Computed values

cubic cadmium sulfide (#216), Zr$_\text{Cd}$ center
functional: r²SCAN with HSE06 band edges + a polaron self-interaction correction
zero phonon line (hole capture at charge +1): 1.76 eV
relaxation energy (hole capture at charge +1): 0.33 eV
mean phonon energy (hole capture at charge +1): 35 meV
lower bound on the Huang Rhys factor (hole capture at charge +1): 9.4
classical barrier to nonradiative capture (hole capture at charge +1): 1.53 eV
emission width at 300 K (hole capture at charge +1): 0.33 eV

rhombohedral PZT 50/50 (#160), W$_\text{i}$ center
functional: r²SCAN with HSE06 band edges
remark: a lower state may be missing
zero phonon line (hole capture at charge +4): 1.99 eV
relaxation energy (hole capture at charge +4): 1.09 eV
mean phonon energy (hole capture at charge +4): 38 meV
classical barrier to nonradiative capture (hole capture at charge +4): 0.18 eV
emission width at 300 K (hole capture at charge +4): 0.61 eV

ZrO2 (P42/nmc), interstitial Fe
functional: r²SCAN with HSE06 band edges
remark: a lower state may be missing
zero phonon line (electron capture at charge +3): 3.06 eV
relaxation energy (electron capture at charge +3): 0.91 eV
mean phonon energy (electron capture at charge +3): 67 meV
lower bound on the Huang Rhys factor (electron capture at charge +3): 13.7
classical barrier to nonradiative capture (electron capture at charge +3): 1.26 eV
emission width at 300 K (electron capture at charge +3): 0.63 eV

hexagonal boron nitride, Se$_\text{N}$ center
functional: DD-RSH-CAM
remark: this method missed its lab check on levels
zero phonon line (hole capture at charge 0): 4.73 eV
relaxation energy (hole capture at charge 0): 0.65 eV
mean phonon energy (hole capture at charge 0): 97 meV
lower bound on the Huang Rhys factor (hole capture at charge 0): 6.7
classical barrier to nonradiative capture (hole capture at charge 0): 6.38 eV
emission peak if radiative (hole capture at charge 0): 4.08 eV

4H-silicon carbide, N$_\text{i}$ center
functional: r²SCAN with HSE06 band edges
remark: a lower state may be missing
zero phonon line (electron capture at charge +1): 2.14 eV
relaxation energy (electron capture at charge +1): 0.44 eV
mean phonon energy (electron capture at charge +1): 114 meV
lower bound on the Huang Rhys factor (electron capture at charge +1): 3.9
classical barrier to nonradiative capture (electron capture at charge +1): 1.63 eV
emission width at 300 K (electron capture at charge +1): 0.54 eV

2H-MoS2 (P63/mmc), Sn on Mo's site
functional: r²SCAN+rVV10 with HSE06 band edges
zero phonon line (hole capture at charge -2): 0.96 eV
relaxation energy (hole capture at charge -2): 0.03 eV
emission width at 300 K (hole capture at charge -2): 0.10 eV

cubic indium oxide, Re$_\text{In}$ center, on the 24d site with 6 O neighbours at a mean 2.19 Å
functional: r²SCAN with HSE06 band edges
remark: a lower state may be missing
zero phonon line (hole capture at charge +2): 1.51 eV
relaxation energy (hole capture at charge +2): 0.87 eV
mean phonon energy (hole capture at charge +2): 65 meV
lower bound on the Huang Rhys factor (hole capture at charge +2): 13.3
classical barrier to nonradiative capture (hole capture at charge +2): 0.12 eV
emission width at 300 K (hole capture at charge +2): 0.61 eV

triclinic ordered Hf$_{0.5}$Zr$_{0.5}$O$_{2}$ (#2), Ta$_\text{Zr}$ center, an ordered alloy
functional: HSE06
remark: this method missed its lab check on levels
zero phonon line (hole capture at charge 0): 4.61 eV
relaxation energy (hole capture at charge 0): 0.88 eV
mean phonon energy (hole capture at charge 0): 80 meV
lower bound on the Huang Rhys factor (hole capture at charge 0): 11.0
classical barrier to nonradiative capture (hole capture at charge 0): 3.95 eV
emission peak if radiative (hole capture at charge 0): 3.73 eV

monoclinic ordered Sc$_{0.125}$Al$_{0.875}$N (#8), Ni$_\text{i}$ center, an ordered alloy
functional: r²SCAN with HSE06 band edges
remark: a lower state may be missing
zero phonon line (hole capture at charge 0): 2.92 eV
relaxation energy (hole capture at charge 0): 0.67 eV
mean phonon energy (hole capture at charge 0): 76 meV
lower bound on the Huang Rhys factor (hole capture at charge 0): 8.8
classical barrier to nonradiative capture (hole capture at charge 0): 1.89 eV
emission width at 300 K (hole capture at charge 0): 0.56 eV

C (Fd-3m), interstitial W
functional: DD-RSH-CAM
remark: a lower state may be missing; not converged with the cell's size; this method missed its lab check on levels
zero phonon line (electron capture at charge +1): 4.50 eV
relaxation energy (electron capture at charge +1): 0.43 eV
mean phonon energy (electron capture at charge +1): 102 meV
lower bound on the Huang Rhys factor (electron capture at charge +1): 4.3
classical barrier to nonradiative capture (electron capture at charge +1): 9.54 eV
emission peak if radiative (electron capture at charge +1): 4.07 eV

monoclinic ordered Ga$_{0.125}$Al$_{0.875}$N (#8), Mg$_\text{Ga}$ center, an ordered alloy
functional: DD-RSH-CAM
remark: this method missed its lab check on levels
zero phonon line (electron capture at charge 0): 4.73 eV
relaxation energy (electron capture at charge 0): 0.87 eV
mean phonon energy (electron capture at charge 0): 74 meV
lower bound on the Huang Rhys factor (electron capture at charge 0): 11.8
classical barrier to nonradiative capture (electron capture at charge 0): 4.29 eV
emission peak if radiative (electron capture at charge 0): 3.86 eV

rutile SnO2 (P42/mnm), Zn on Sn's site
functional: DD-RSH-CAM
zero phonon line (electron capture at charge 0): 2.10 eV
relaxation energy (electron capture at charge 0): 1.30 eV
mean phonon energy (electron capture at charge 0): 54 meV
lower bound on the Huang Rhys factor (electron capture at charge 0): 24.3
classical barrier to nonradiative capture (electron capture at charge 0): 0.12 eV
emission peak if radiative (electron capture at charge 0): 0.80 eV

wurtzite GaN (P63mc), interstitial Cr
functional: HSE06
remark: a lower state may be missing; this method missed its lab check on levels
zero phonon line (electron capture at charge +3): 1.85 eV
relaxation energy (electron capture at charge +3): 0.76 eV
mean phonon energy (electron capture at charge +3): 73 meV
lower bound on the Huang Rhys factor (electron capture at charge +3): 10.5
classical barrier to nonradiative capture (electron capture at charge +3): 0.39 eV
emission peak if radiative (electron capture at charge +3): 1.09 eV

orthorhombic hafnium oxide (#29), Ca$_\text{Hf}$ center
functional: r²SCAN with HSE06 band edges + a polaron self-interaction correction
remark: a charge may not be stable
zero phonon line (electron capture at charge -1): 4.98 eV
relaxation energy (electron capture at charge -1): 1.14 eV
mean phonon energy (electron capture at charge -1): 52 meV
lower bound on the Huang Rhys factor (electron capture at charge -1): 21.9
classical barrier to nonradiative capture (electron capture at charge -1): 3.21 eV
emission width at 300 K (electron capture at charge -1): 0.66 eV

alpha-aluminum fluoride (#167), Cu$_\text{Al}$ center
functional: r²SCAN with HSE06 band edges
remark: this method missed its lab check on levels
zero phonon line (electron capture at charge 0): 5.95 eV
relaxation energy (electron capture at charge 0): 1.42 eV
mean phonon energy (electron capture at charge 0): 83 meV
lower bound on the Huang Rhys factor (electron capture at charge 0): 17.1
classical barrier to nonradiative capture (electron capture at charge 0): 3.61 eV
emission width at 300 K (electron capture at charge 0): 0.84 eV

alpha-gallium oxide, Y$_\text{Ga}$ center
functional: DD-RSH-CAM
zero phonon line (electron capture at charge +1): 4.46 eV
relaxation energy (electron capture at charge +1): 1.62 eV
mean phonon energy (electron capture at charge +1): 53 meV
lower bound on the Huang Rhys factor (electron capture at charge +1): 30.6
classical barrier to nonradiative capture (electron capture at charge +1): 1.25 eV
emission peak if radiative (electron capture at charge +1): 2.84 eV

rhombohedral indium gallium zinc oxide (#160), Sr$_\text{Ga}$ center
functional: HSE06
remark: not checked against measurements
zero phonon line (electron capture at charge 0): 2.30 eV
relaxation energy (electron capture at charge 0): 0.95 eV
mean phonon energy (electron capture at charge 0): 46 meV
lower bound on the Huang Rhys factor (electron capture at charge 0): 20.8
classical barrier to nonradiative capture (electron capture at charge 0): 0.48 eV
emission peak if radiative (electron capture at charge 0): 1.35 eV

beta-Si3N4 (P63/m), interstitial Mn
functional: HSE06
remark: a lower state may be missing; this method missed its lab check on levels
zero phonon line (electron capture at charge +2): 2.97 eV
relaxation energy (electron capture at charge +2): 0.56 eV
mean phonon energy (electron capture at charge +2): 90 meV
lower bound on the Huang Rhys factor (electron capture at charge +2): 6.3
classical barrier to nonradiative capture (electron capture at charge +2): 2.57 eV
emission peak if radiative (electron capture at charge +2): 2.40 eV

magnesium aluminate spinel, Co$_\text{Mg}$ center
functional: HSE06
remark: this method missed its lab check on levels
zero phonon line (electron capture at charge +1): 5.26 eV
relaxation energy (electron capture at charge +1): 1.20 eV
mean phonon energy (electron capture at charge +1): 91 meV
lower bound on the Huang Rhys factor (electron capture at charge +1): 13.2
classical barrier to nonradiative capture (electron capture at charge +1): 3.45 eV
emission peak if radiative (electron capture at charge +1): 4.07 eV

Si2ON2 (Cmc21), interstitial P
functional: r²SCAN with HSE06 band edges
remark: a lower state may be missing
zero phonon line (hole capture at charge -1): 3.47 eV
relaxation energy (hole capture at charge -1): 1.07 eV
mean phonon energy (hole capture at charge -1): 67 meV
lower bound on the Huang Rhys factor (hole capture at charge -1): 15.8
classical barrier to nonradiative capture (hole capture at charge -1): 1.36 eV
emission width at 300 K (hole capture at charge -1): 0.68 eV

ZB indium phosphide, Ta$_\text{In}$ center
functional: DD-RSH-CAM
zero phonon line (electron capture at charge +2): 0.91 eV
relaxation energy (electron capture at charge +2): 0.14 eV
mean phonon energy (electron capture at charge +2): 36 meV
lower bound on the Huang Rhys factor (electron capture at charge +2): 3.8
classical barrier to nonradiative capture (electron capture at charge +2): 1.08 eV
emission peak if radiative (electron capture at charge +2): 0.77 eV